hexagonal Al₂SrAs₂ [P6₃/mmc, No. 194], Al/As site exchange, charge: 0; r2SCAN; energy required to interchange two atoms on nearby lattice sites 3.70 eV
orthorhombic Sc₅SbS₄ [Immm, No. 71], (001)-oriented surface, terminated by half a plane of ScSb over S; r2SCAN; vertical relaxation of surface scandium (negative towards the centre of the slab) -0.46 angstrom; vertical relaxation of surface antimony (negative towards the centre of the slab) 0.30 angstrom
monoclinic Ti₂Sc₂O₇ [C2/m, No. 12], (111)-oriented surface, terminated by O over O and Sc, from the bulk band edges; HSE06; valence band maximum below the vacuum level 7.80 eV
η-carbide-type Cu₃Ti₃O, dilute-limit In incorporation; r2SCAN (remark: it replaces Cu); solution energy at the solubility limit 0.36 eV; misfit volume ΔV 9.3 Å³ per solute atom